crystal & system & method & remark & result \\
\hline
amorphous SiO2 with 4.1 OH per nm² & reaction O-H* + Ta(NtBu)(NMe2)3 → O-Ta(NtBu)(NMe2)2* + HNMe2 (Ta(NtBu)(NMe2)3 = (tert-butylimido)tris(dimethylamido)tantalum), 1.45 nm² cell & HSE06-D3(BJ)//r²SCAN+rVV10 & r2SCAN+rVV10 missed its lab check on barriers; a lower path may exist; one patch of a glass that a learned potential made; the saddle may be that of another motion; the slab has a lower form & activation barrier from the adsorbed state 0.13 eV; transition-state energy relative to the separated reactants -1.39 eV \\
hydroxylated rutile SnO$_{2}$(110) (4.7 terminal OH nm⁻², 4.7 bridging OH nm⁻²) & reaction O-H* + InCl3 → O-InCl2* + HCl (first ligand exchange), surface cell area 1.29 nm² & rev-vdW-DF2//r²SCAN+rVV10 & r2SCAN+rVV10 missed its lab check on barriers; other bonds change too; sensitive to the slab's thickness & activation energy from the adsorbed state 0.93 eV; transition-state energy relative to the separated reactants -0.43 eV; activation energy of the reverse reaction starting from the adsorbed products 0.05 eV; ΔE‡_overall, largest rise from any state to a subsequent one, desorption step included 1.11 eV \\
otherwise H-terminated Si(001)-(2×1) with rebonded SB steps & reaction AsH3(g) → AsH2* + H* (dissociative adsorption) at two neighbouring rebonded atoms at a step's foot (bare Ge and bare Ge), surface cell area 4.73 nm² & RPBE//r²SCAN+rVV10 & r2SCAN+rVV10 missed its lab check on barriers & activation energy from the adsorbed state 0.19 eV; transition-state energy relative to the separated reactants -0.20 eV; E$_{a}$,rev 1.46 eV \\
clean ZnO(10-10) surface (wurtzite, B4) & reaction HfCl4 → HfCl3* + Cl* (dissociative adsorption), surface cell area 1.34 nm² & rev-vdW-DF2//r²SCAN+rVV10 & r2SCAN+rVV10 missed its lab check on barriers & activation energy from the adsorbed state 0.36 eV; transition-state energy relative to the separated reactants -3.09 eV; E$_{a}$,rev 0.18 eV \\
amorphous HfO2 with 6.7 F per nm² & ligand transfer F* + Zn(CH3)2 → CH3* + ZnF(CH3), which hands CH3 to a top Hf atom (originally bonded to 5 F and 1 O), 1.19 nm² cell & RPBE//r²SCAN+rVV10 & r2SCAN+rVV10 missed its lab check on barriers; a higher saddle may lie on the way; a lower path may exist; one patch of a glass that a learned potential made; the barrier may be largely the molecule's release from another site; the surface is metastable, as it has a lower form & activation energy from the adsorbed state 0.94 eV; transition-state energy relative to the separated reactants 1.34 eV; E$_{a}$,rev (from the adsorbed products) 0.48 eV; max_(i<j) (E$_{j}$ − E$_{i}$) along the reaction path, including desorption 1.34 eV \\
(2×1) Si(100) with one chlorine atom chemisorbed on each atom of the surface dimers & etch step (*Si)2(*SiCl)Si• + CH3F(g) → (*Si)2(*SiCl)SiF + CH3(g) (the dangling bond taking F from CH3F), 1.18 nm² supercell & rev-vdW-DF2//r²SCAN+rVV10 & r2SCAN+rVV10 missed its lab check on barriers; semilocal DFT tends to lower or remove radicals' barriers & activation energy from the adsorbed state 0.41 eV; transition-state energy relative to the separated reactants 0.20 eV; reverse barrier height measured from the adsorbed product state 1.01 eV; ΔE$_{overall}$ (maximum of later-state minus earlier-state energy, incl. desorption) 0.41 eV \\
amorphous Si3N4 with 4.3 NH2 and 4.3 NH per nm² & reaction N-H* + Mo(C6H6)2 → N-Mo(C6H6)(C6H6·H)*, 1.16 nm² cell & rev-vdW-DF2//r²SCAN+rVV10 & r2SCAN+rVV10 missed its lab check on barriers; a lower path may exist; an approximate top, which may be no true saddle; its edge-sharing tetrahedra may be unusually reactive; one patch of a glass that a learned potential made; the slab has a lower form & activation barrier from the adsorbed state 1.81 eV \\
(0001)-oriented GaN with −3.0% in-plane lattice strain and an otherwise H-covered surface & reaction NH2* + H* → NH3(g) (recombinative desorption) at two neighbouring top atoms (Ga-NH2 and Ga-H), 0.75 ML H coverage, 0.99 nm² surface cell & RPBE//r²SCAN+rVV10 & r2SCAN+rVV10 missed its lab check on barriers; the surface rearranged as it relaxed & barrier height 1.52 eV; activation energy of the reverse reaction starting from the adsorbed products 0.46 eV; ΔE‡_overall, largest rise from any state to a subsequent one, desorption step included 2.13 eV \\
OH-terminated amorphous Al$_{2}$O$_{3}$ (7.2 OH nm⁻²) & reaction O-H* + Ru(EtCp)(dmpd) → O-Ru(dmpd)* + EtCpH (Ru(EtCp)(dmpd) = (2,4-dimethylpentadienyl)(ethylcyclopentadienyl)ruthenium), 1.11 nm² surface unit cell & r²SCAN+rVV10 & this method missed its lab check on barriers; crowded by its periodic images; one patch of a glass that a learned potential made; the slab has a lower form & activation barrier from the adsorbed state 1.74 eV; transition-state energy relative to the separated reactants 0.49 eV \\
OH-terminated amorphous TiO$_{2}$ (4.1 OH nm⁻²) & reaction O-H* + MoO2Cl2 → O-MoOCl2(OH)*, 1.46 nm² surface unit cell & optB88-vdW//r²SCAN+rVV10 & r2SCAN+rVV10 missed its lab check on barriers; a lower path may exist; one patch of a glass that a learned potential made & activation barrier from the adsorbed state 1.31 eV; transition-state energy relative to the separated reactants 0.05 eV \\
bare (100) face of TiN & reaction Ru(EtCp)(dmpd) → C14H19Ru* + H* (by C-H scission, with the H going to the surface's N; Ru(EtCp)(dmpd) = (2,4-dimethylpentadienyl)(ethylcyclopentadienyl)ruthenium), 1.16 nm² surface unit cell & rev-vdW-DF2//r²SCAN+rVV10 & r2SCAN+rVV10 missed its lab check on barriers & activation barrier from the adsorbed state 1.11 eV; transition-state energy relative to the separated reactants 0.15 eV \\
otherwise H-covered 4H-SiC(0001) & reaction SiCl2(g) → SiCl2* (addition to dangling bonds; the Si atom bridges the two sites) at two neighbouring top atoms (bare Si and bare Si), surface cell area 0.98 nm² & r²SCAN+rVV10 & this method missed its lab check on barriers; a spin crossing wasn't calculated; no saddle was found & activation energy from the start of the reaction path 0.00 eV \\
clean Ru(0001) & reaction C2H3O2* + H2O → AcOH + OH* at a full inhibitor layer of acetic acid (bound by AcOH → C2H3O2* + ½ H2; 7.6 per nm²), 1.57 nm² surface unit cell & optB88-vdW//r²SCAN+rVV10 & r2SCAN+rVV10 missed its lab check on layers' densities and losses; includes a rearrangement of the surface & activation barrier from the adsorbed state 1.21 eV \\
pristine mixed-dimer-terminated InP(001)-2×4 & reaction PH2C(CH3)3(g) → PHC(CH3)3* + H* (dissociative adsorption; PHC(CH3)3 goes to the In atom and H to the P atom) at the two atoms of one dimer (bare In and bare P), surface cell area 2.77 nm² & HSE06-D3(BJ)//r²SCAN+rVV10 & r2SCAN+rVV10 missed its lab check on barriers & activation energy from the adsorbed state 1.22 eV; transition-state energy relative to the separated reactants 0.02 eV; E$_{a}$,rev 1.01 eV \\
hydroxylated In$_{2}$O$_{3}$ (bixbyite) (111), 3.4 bridging OH/nm^2 & reaction O-GaMe2* + H2O → O-GaMe(OH)* + CH4 (co-reactant's ligand exchange; following O-H* + GaMe3 → O-GaMe2* + CH4; the grafted Ga is bonded to one O and one OH of the surface), surface cell area 1.78 nm² & r²SCAN+rVV10 & this method missed its lab check on barriers; the barrier may be largely the molecule's release from another site & activation energy from the adsorbed state 1.40 eV; transition-state energy relative to the separated reactants 0.25 eV; E$_{a}$,rev (from an intermediate) 1.07 eV; ΔE‡_overall, largest rise from any state to a subsequent one, desorption step included 1.40 eV \\
Mo(110) + 0.9 I nm⁻² (terrace) & etch step *Mo + *I → MoI(g) (the Mo is an adatom, and takes I from the terrace), surface unit cell of 1.12 nm² & RPBE//r²SCAN+rVV10 & not checked against measurements & activation energy barrier 0.25 eV; E$_{a}$,rev (from the adsorbed products) 0.08 eV \\